Crystal; Symmetry; Case; Functional; Remark; Result
CuSnO2; P4mm; two-dimensional (2D) nanosheet, 2L; rev-vdW-DF2; -; average DOS within approximately ±0.2 eV of the Fermi level 0.290 states/eV per atom
ThCr2Si2-type BaPd2As2; I4/mmm; -; LDA; -; average DOS within approximately ±0.2 eV of the Fermi level 0.428 states/eV per atom
ZrNiGe2(100) slab; Pmn21; slab thickness = 5.9 Å; PBEsol; -; average DOS within approximately ±0.2 eV of the Fermi level 0.572 states/eV per atom
ThSb2; -; slab cut parallel to the (100) plane, around 9 angstroms thick, outermost antimony swapped out for phosphorus; LDA; doubtful; average DOS within approximately ±0.2 eV of the Fermi level 0.668 states/eV per atom
Au3CuIn2(110) slab; P4mm; slab thickness = 7.5 Å; WC; -; average DOS within approximately ±0.2 eV of the Fermi level 0.390 states/eV per atom
Ni2GeSi(010) slab; P21/m; slab thickness = 6.9 Å; PBEsol; -; average DOS within approximately ±0.2 eV of the Fermi level 0.447 states/eV per atom
BeOs2Si; -; slab cut parallel to the (110) plane, approximately 8 Å thick, indexed in the ordered unit cell, with Cd on the outermost Be sites; PBEsol; -; average DOS within approximately ±0.2 eV of the Fermi level 0.740 states/eV per atom
NaCl-type HfC(001) slab; -; slab thickness = 20.9 Å; PBEsol; -; average DOS within approximately ±0.2 eV of the Fermi level 0.117 states/eV per atom
Mg2AgZn(110) slab; Fm-3m; slab thickness = 14.1 Å; PBE; -; average DOS within approximately ±0.2 eV of the Fermi level 0.344 states/eV per atom
NiAl5; P2/m; -; LDA; -; average DOS within approximately ±0.2 eV of the Fermi level 0.376 states/eV per atom
SrAg2Hg; Cmcm; (001) surface, 7.5 Å film; r2SCAN; -; average DOS within approximately ±0.2 eV of the Fermi level 0.529 states/eV per atom
tetragonal Pt2Si(100) slab; -; slab thickness = 5.9 Å; PBE; doubtful; average DOS within approximately ±0.2 eV of the Fermi level 0.380 states/eV per atom
TiTaAl4(010) slab; Amm2; slab thickness = 7.9 Å; PBE; -; average DOS within approximately ±0.2 eV of the Fermi level 0.517 states/eV per atom
WMn2Sn; Fm-3m; -; PBE; doubtful; average DOS within approximately ±0.2 eV of the Fermi level 0.325 states/eV per atom
Fe3Ni2(0001) slab; R-3m; slab thickness = 8.1 Å; r2SCAN; -; "average DOS within approximately ±0.2 eV of the Fermi level 0.987 states/eV per atom; spin polarization ratio near the Fermi energy -73.84 %; largest single-site spin moment (m_max) 3.257 Bohr magnetons"
Au3Cu(111) slab; Pm-3m; slab thickness = 6.9 Å; PBE; -; average DOS within approximately ±0.2 eV of the Fermi level 0.430 states/eV per atom
AuCuSn8(010) slab; C222; slab thickness = 11.6 Å; r2SCAN; doubtful; average DOS within approximately ±0.2 eV of the Fermi level 0.457 states/eV per atom
L12 Pd3Au(111) slab; -; slab thickness = 6.8 Å; PBE; -; average DOS within approximately ±0.2 eV of the Fermi level 1.552 states/eV per atom
PtPdSi(110) slab; F-43m; slab thickness = 8.1 Å; PBE; -; average DOS within approximately ±0.2 eV of the Fermi level 0.465 states/eV per atom
Ti4CN3(11-20) slab; R-3m; slab thickness = 6.0 Å; LDA; -; average DOS within approximately ±0.2 eV of the Fermi level 0.545 states/eV per atom
LaMn2Ge2(101) slab; I4/mmm; slab thickness = 11.3 Å; PBE; -; "average DOS within approximately ±0.2 eV of the Fermi level 0.729 states/eV per atom; spin polarization ratio near the Fermi energy -24.04 %; largest single-site spin moment (m_max) 3.260 Bohr magnetons"
MnCoPdNi; Pmm2; (110) surface, 6.3 Å film; r2SCAN; -; "average DOS within approximately ±0.2 eV of the Fermi level 0.615 states/eV per atom; spin polarization ratio near the Fermi energy -54.15 %; largest single-site spin moment (m_max) 3.900 Bohr magnetons"
LaPd2Sb2; P4/nmm; (100) surface, 6.9 Å film; LDA; -; average DOS within approximately ±0.2 eV of the Fermi level 0.507 states/eV per atom
TaNb2CN2; Immm; -; PBE; -; average DOS within approximately ±0.2 eV of the Fermi level 0.417 states/eV per atom
Zr2Ti2NbN5(100) slab; C2/m; slab thickness = 13.4 Å; r2SCAN; -; average DOS within approximately ±0.2 eV of the Fermi level 0.427 states/eV per atom
VSnS4; C2/m; two-dimensional (2D) nanosheet, 1-layer slab; r²SCAN+rVV10; -; "average DOS within approximately ±0.2 eV of the Fermi level 0.304 states/eV per atom; spin polarization ratio near the Fermi energy 83.52 %; largest single-site spin moment (m_max) 1.159 Bohr magnetons"
Hf4CN; Cmmm; -; PBE; -; average DOS within approximately ±0.2 eV of the Fermi level 0.462 states/eV per atom
TiSe; Pnma; -; PBEsol; doubtful: the cells may differ in a second way, such as a distortion that only some of them made, so their differences needn't come from the stated change; average DOS within approximately ±0.2 eV of the Fermi level 0.543 states/eV per atom
PtPdGeSi; Pmc21; (010) surface, 6.1 Å film; PBEsol; -; average DOS within approximately ±0.2 eV of the Fermi level 0.436 states/eV per atom
CoCuAs4(110) slab; P-1; slab thickness = 8.7 Å; PBE; -; average DOS within approximately ±0.2 eV of the Fermi level 0.598 states/eV per atom
TaNbN2; P-6m2; -; PBE; doubtful; average DOS within approximately ±0.2 eV of the Fermi level 0.071 states/eV per atom
La2CuSi(110) slab; P4/mmm; slab thickness = 10.3 Å; PBE; -; average DOS within approximately ±0.2 eV of the Fermi level 0.792 states/eV per atom